At the LAK on r²SCAN geometries level, an O atom (bonded to 1 In, 1 Ga and 2 Zn; 2.62 Å from the defect) at an O vacancy holding one H (charge -1; as H on metal; the missing O was bonded to 1 In, 1 Ga and 2 Zn; nearest metals Zn at 1.7 Å, Ga at 2.0 Å, Zn at 2.3 Å, In at 2.5 Å and Zn at 3.2 Å) in InGaZnO4 (amorphous, low density, 4.75 g/cm³) (remark: such values missed their lab check; a learned potential made the glass; it may ionize in a larger cell; metals trap two of the electrons, and in HSE06 such forms are almost never as stable as charge +1) shows a ¹⁷O quadrupolar coupling constant C_Q of 2.74 MHz.